{"compound": "orthorhombic RbVO6S", "space_group": "P2_12_12_1, no. 19", "method": "r2SCAN shifted to the HSE06 gap", "long-wavelength refractive index": 1.81, "high-frequency relative permittivity": 3.27, "optical constant n at 589 nm": 1.87, "birefringence Δn at long wavelengths": 0.080, "Δn at 589 nm": 0.115, "reciprocal dispersive power": 17}
{"compound": "monoclinic Y4CaS7", "space_group": "Cm, no. 8", "method": "r2SCAN shifted to the HSE06 gap", "long-wavelength refractive index": 2.43, "high-frequency relative permittivity": 5.88, "optical constant n at 589 nm": 2.57, "birefringence Δn at long wavelengths": 0.100, "Δn at 589 nm": 0.130, "photon energy hν at the 1 per micron onset of direct absorption [eV]": 2.93}
{"compound": "triclinic C20H22Br2N2O2", "space_group": "P-1, no. 2", "method": "r2SCAN+rVV10 shifted to the HSE06 gap", "long-wavelength refractive index": 1.85, "high-frequency relative permittivity": 3.43, "optical constant n at 589 nm": 1.93, "birefringence Δn at long wavelengths": 0.482, "Δn at 589 nm": 0.570, "reciprocal dispersive power": 14}
{"compound": "Fr2CrF5", "space_group": "P4/mmm", "method": "r2SCAN+U shifted to the HSE06 gap", "long-wavelength refractive index": 1.50, "high-frequency relative permittivity": 2.25, "optical constant n at 589 nm": 1.51, "birefringence Δn at long wavelengths": 0.007, "Δn at 589 nm": 0.007, "reciprocal dispersive power": 77}
{"compound": "hexagonal yttrium carbonate fluoride", "space_group": "P-62m, no. 189", "method": "r2SCAN shifted to the HSE06 gap", "long-wavelength refractive index": 1.73, "high-frequency relative permittivity": 2.98, "optical constant n at 589 nm": 1.74, "birefringence Δn at long wavelengths": 0.083, "Δn at 589 nm": 0.088, "reciprocal dispersive power": 63}
{"compound": "triclinic C26H34N4O6S2", "space_group": "P-1, no. 2", "method": "r2SCAN+rVV10 shifted to the HSE06 gap", "long-wavelength refractive index": 1.75, "high-frequency relative permittivity": 3.06, "optical constant n at 589 nm": 1.80, "birefringence Δn at long wavelengths": 0.402, "Δn at 589 nm": 0.466, "reciprocal dispersive power": 21}
{"compound": "IrAsP", "space_group": "P21/c", "method": "r2SCAN shifted to the HSE06 gap", "long-wavelength refractive index": 3.93, "high-frequency relative permittivity": 15.5, "optical constant n at 589 nm": 4.69, "birefringence Δn at long wavelengths": 0.079, "Δn at 589 nm": 0.587, "photon energy hν at the 1 per micron onset of direct absorption [eV]": 1.76}
{"compound": "CsMg3ZnP3", "space_group": "Pmm2", "method": "r2SCAN shifted to the HSE06 gap", "long-wavelength refractive index": 2.60, "high-frequency relative permittivity": 6.77, "optical constant n at 589 nm": 2.92, "birefringence Δn at long wavelengths": 0.076, "Δn at 589 nm": 0.138, "photon energy hν at the 1 per micron onset of direct absorption [eV]": 2.17}
{"compound": "triclinic C16H4N4Cl4", "space_group": "P-1, no. 2", "method": "r2SCAN+rVV10 shifted to the HSE06 gap", "long-wavelength refractive index": 2.25, "high-frequency relative permittivity": 5.08, "optical constant n at 589 nm": 2.99, "birefringence Δn at long wavelengths": 1.393, "Δn at 589 nm": 2.805, "photon energy hν at the 1 per micron onset of direct absorption [eV]": 2.28}
{"compound": "Rb2(O2)F2", "space_group": "P21/c", "method": "r2SCAN shifted to the HSE06 gap", "long-wavelength refractive index": 1.38, "high-frequency relative permittivity": 1.92, "optical constant n at 589 nm": 1.39, "birefringence Δn at long wavelengths": 0.075, "Δn at 589 nm": 0.078, "reciprocal dispersive power": 60}
{"compound": "monoclinic LaBaBS4", "space_group": "P2_1/m, no. 11", "method": "r2SCAN shifted to the HSE06 gap", "long-wavelength refractive index": 2.36, "high-frequency relative permittivity": 5.55, "optical constant n at 589 nm": 2.47, "birefringence Δn at long wavelengths": 0.052, "Δn at 589 nm": 0.062, "reciprocal dispersive power": 16}
{"compound": "orthorhombic BaAs2Te4", "space_group": "Fdd2, no. 43", "method": "r2SCAN+rVV10 shifted to the HSE06 gap", "long-wavelength refractive index": 3.58, "high-frequency relative permittivity": 12.8, "optical constant n at 589 nm": 4.27, "birefringence Δn at long wavelengths": 0.371, "Δn at 589 nm": 1.472, "photon energy hν at the 1 per micron onset of direct absorption [eV]": 1.15}